Ba2Ca2Cd2AsPBi2 in Cm by r2SCAN0 → calculated smallest direct gap 1.655 eV
CaGa2Se2Te2 in #66 by r2SCAN → lowest optical phonon at the zone centre (negative if imaginary) 35.26 cm⁻¹, mean electronic relative permittivity 7.369, long-wavelength refractive index (mean over directions) 2.715
LiZn2AlO4 in #121 by MACE-MPA-0 (machine-learned potential) (remark: without LO-TO splitting) → highest zone-center phonon frequency 664 cm-1
FeCo4Ga3 in Pmmm by PBEsol → net magnetic moment 0.64 μB/atom
CrHfTaC3 in #44 by SevenNet-0 (machine-learned potential) (remark: without LO-TO splitting) → highest zone-center phonon frequency 627 cm-1
LaFeO3 in #127 by TM → net magnetic moment 0.58 μB/atom; vs experiment: LaFeO3 (orthorhombic perovskite, Pnma): saturation moment per atom = 0.0088 μB (single crystal, in a saturating field, weak ferromagnetic moment of canted antiferromagnet, bulk)
wurtzite CdSe in P63mc, +4.5% shear strain between [11-20] and [0001] by r2SCAN → mean electron effective mass 0.10 m_e; vs experiment: unstrained CdSe (wurtzite, P63mc): electron mass = 0.13 m_e (300 K)
C18H8N4O2 in #12, at 2 GPa by HSE06+D3(BJ) (remark: doubtful) → hole mass (harmonic mean over directions) 1.681 m_e
Zr2WSi2 in #127, +2.4% equibiaxial strain in (001), other strain components zero by rev-vdW-DF2 → density of states within about 0.2 eV of the Fermi level 0.353 states/eV per atom, energy relative to the unstrained cell 25.37 meV/atom, mean in-plane stress, positive in tension 9.487 GPa
NaAgSe in #67, lattice parameters set to NaAgS values by r2SCAN → calculated smallest direct gap 2.557 eV
Sc10CoRu in #2 by r2SCAN (remark: doubtful: the average over energy may be far from the value at the Fermi level itself, and can even change the other way) → density of states within about 0.4 eV of the Fermi level 0.985 states/eV per atom
Co3Ni in #166 by OFR2 (remark: doubtful: it includes the strain energy of another functional's geometry) → formation energy 0.01 eV/atom
C5H5BrIN in P21/m by HSE06+D3 → calculated band gap 3.13 eV
brownmillerite-type Sr2In2O5, -1.5% [010] uniaxial strain, lateral dimensions fixed by r2SCAN → calculated smallest direct gap 1.471 eV
MAX-phase Mo2GaC by PBEsol → density of states within about 0.2 eV of the Fermi level 0.559 states/eV per atom
Ti4CrC2N3 in #160 by r2SCAN → density of states within about 0.2 eV of the Fermi level 0.222 states/eV per atom, spin polarisation near the Fermi level -26.92 %, largest spin moment on one atom 2.522 μB